{"compound": "single Ta adatom at an A step (with a square microfacet) of Cu(111)", "method": "PBEsol", "remark": "the same calculation in r2SCAN+rVV10 missed its lab check on barriers; the adatom is metastable, as it's lower once it enters or rearranges the surface; functionals disagree on its spin", "migration barrier on the upper terrace, by hopping [eV]": 0.086, "activation energy for adatom hopping along the foot of the step [eV]": 0.342, "downhill hopping barrier across the step, from the upper edge [eV]": 1.217, "excess energy of the hop-down transition state over the terrace-hop transition state [eV]": 1.164, "step-descent barrier by exchange, from the upper step edge [eV]": 0.004, "ES barrier for descent by exchange, E_saddle(step) − E_saddle(terrace) [eV]": -0.048}
{"compound": "lone Hf adatom on stepped Rh(111) at the B step (triangular microfacet)", "method": "PBEsol", "remark": "the same calculation in r2SCAN+rVV10 missed its lab check on barriers", "migration barrier on the upper terrace, by hopping [eV]": 0.318, "activation energy for adatom hopping along the foot of the step [eV]": 0.414, "downhill hopping barrier across the step, from the upper edge [eV]": 1.097, "excess energy of the hop-down transition state over the terrace-hop transition state [eV]": 0.917, "step-descent barrier by exchange, from the upper step edge [eV]": 0.329, "ES barrier for descent by exchange, E_saddle(step) − E_saddle(terrace) [eV]": 0.149}